When the (11-20) face of YScCS [P6_3mc] (7.1 Å thin film) is calculated with DFT-HSE06, the ionization potential (IP) is 4.02 eV.
When the (11-20) face of CaY2Te3 [P-3m1] (4.4 Å thin film) is calculated with DFT-HSE06, the ionization potential (IP) is 2.98 eV.
We ran TASK on the (100) face of Fr5HF4 [I4/m] (9.7 Å thin film) and found that its ionization potential (IP) is 2.78 eV.
We ran HISS on the (001) surface of GaAl4N5 [Immm] (14.4 Å film) and found that its ionization potential (IP) is 5.61 eV.
We ran DFT-r2SCAN on the (110) face of Al2O3 (alumina) [C2/c] (9.3 Å thin film) and found that its ionization potential (IP) is 8.04 eV.
When S_I in a sheet of Au2BrI (1/9 substitution) is calculated with HISS (remark: doubtful), the ionization potential (IP) is 5.76 eV.
When the (100) face of CsH2I [Pmmn] (10.8 Å thin film) is calculated with DFT-PBEsol, the ionization potential (IP) is 5.37 eV.
We ran DFT-r2SCAN on a two-dimensional crystal of In6Ga2TeSe7 (remark: doubtful) and found that its ionization potential (IP) is 6.02 eV.